First-principles data

the aqueous-phase hydrolysis of the Si-Ge linkage by water in the Si(OH)F2-GeH3 cluster representing SiGe (+3 explicit H2O, pure H2O, associative) was studied in r²SCAN-D4/SMD//B3LYP-D4 (remark: this method missed its lab check; ωB97M-V's barriers for Ge and SiGe are far above those from measured etch rates), where its Gibbs free energy of activation ΔG‡ at 25 °C for the greatest climb from the reactants or any previously reached minimum equals 58.0 kJ/mol and its log10(k_Eyring/s⁻¹) per bond at 25 °C in pure water equals 2.6.
Within LC-ωPBE-D3(BJ)/SMD//B3LYP-D4, the aqueous-phase hydrolysis of the Ge-O linkage by water in the Ge(OH)3-OGe(OH)3 cluster representing GeO2 (no additional explicit waters, 1 M etchant, associative alternative to the lowest path found) (remark: this method missed its lab check) is found to have a Gibbs free energy of activation ΔG‡ at 25 °C for the greatest climb from the reactants or any previously reached minimum of 112.5 kJ/mol.